DFT results

HNMe2 adsorbed on Si0.5Ge0.5(100)-(2×1), with one H on each dimer atom, molecular adsorption, coverage 0.82 nm⁻²; r2SCAN+rVV10 (remark: one random arrangement of the alloy); d_min(H_ads···Ge_surf), nonbonded: 2.99 angstrom